Computed values

When Te on Si's site next to interstitial Cl in diamond cubic Si in Fd-3m (charge +1, atom: Te with 6 Si at 2.54 to 3.04 Å and 1 Cl at 2.73 Å, part of the defect) is calculated with PBEsol ΔSCF on r²SCAN geometries (remark: such values missed their lab check, which had only other elements; one k-point can split like atoms by about 0.3 eV), the ΔE_B(Te 3d) relative to Te_Si (q = +2) is -1.20 eV.